DFT results

With HSE06, we obtain for a neutral missing Hf atom in HfAuAl in P-6m2 (vs. pure elements, 36 atoms/cell) (remark: doubtful: it includes the strain energy of another functional's geometry) a ΔEf of 2.9 eV. With r2SCAN+SOC, we obtain for a neutral missing Y atom (next to 3 S and 3 Se) in Y8CSe3S4 in R-3m (vs. pure elements, 32 atoms/cell) (remark: doubtful: it includes the strain energy of another functional's geometry) a ΔEf of 1.2 eV. With HSE06, we obtain for a neutral missing S atom (next to 4 Rh) in Rh5NiS8 in I-4m2 (vs. pure elements, 28 atoms/cell) (remark: doubtful: it includes the strain energy of another functional's geometry) a ΔEf of 2.4 eV. With r2SCAN, we obtain for a neutral missing Ag atom (next to 11 Ag and 1 Sc) in ScAg8 in I4/mmm (supercell size: 27 atoms, chemical potential limit: Ag-rich) a ΔEf of 0.7 eV. Calculations on a neutral missing O atom (site 1 of 3) in BeV2O6 in C2 (vs. pure elements, 36 atoms/cell) with HSE06 yield a ΔEf of 2.4 eV. With PBEsol, we obtain for a neutral missing Sn atom in Ti2Ir2Sn in P4/mbm (vs. pure elements, 30 atoms/cell) a ΔEf of 2.6 eV. With r2SCAN+D3(BJ), we obtain for a neutral Se vacancy (site 3 of 3) in Hf2Sn2S5Se3 in Pm (24-atom cell, from the pure elements) a ΔEf of 4.1 eV. With HSE06, we obtain for a neutral missing Se atom (next to 1 Cu and 3 In) in CuBiIn4Se8 in R3m (vs. pure elements, 28 atoms/cell) (remark: doubtful: it includes the strain energy of another functional's geometry) a ΔEf of 1.6 eV. Calculations on neutral Ba on the La site in BaLaPd2Sb2 in P-3m1 (vs. pure elements, 24 atoms/cell) with r2SCAN (remark: doubtful) yield a ΔEf of 1.1 eV. With LDA, we obtain for a neutral missing B atom in MgB in R-3m (supercell size: 52 atoms, chemical potential limit: B-rich) (remark: doubtful: it includes the strain energy of another functional's geometry) a ΔEf of 2.3 eV. Calculations on a neutral missing Ca atom in Ca2NiZn7 in P-4m2 (vs. pure elements, 30 atoms/cell) with r2SCAN+rVV10 yield a ΔEf of 3.3 eV. Calculations on a neutral missing Si atom (site 3 of 3) in Zr2RhPt3Si4 in P-4m2 (vs. pure elements, 40 atoms/cell) with r2SCAN yield a ΔEf of 3.5 eV. Calculations on a neutral missing Bi atom in Cs2BiCl5 in I4mm (vs. pure elements, 32 atoms/cell) with r2SCAN yield a ΔEf of 5.3 eV. With PET-OMat-S (machine-learned potential), we obtain for a neutral missing Zr atom (site 1 of 3) in Zr3Nb4N7 in Cm (vs. pure elements, 42 atoms/cell) a ΔEf of 2.4 eV. With PET-OMAD-S (machine-learned potential), we obtain for a neutral missing W atom (site 3 of 3) in NbW6Mo in P4/mmm (vs. pure elements, 32 atoms/cell) a ΔEf of 3.4 eV. With PET-OMat-S (machine-learned potential), we obtain for a neutral Se vacancy (next to 6 Sn) in InSn3Se4 in P4/mmm (32-atom cell, from the pure elements) a ΔEf of 1.9 eV.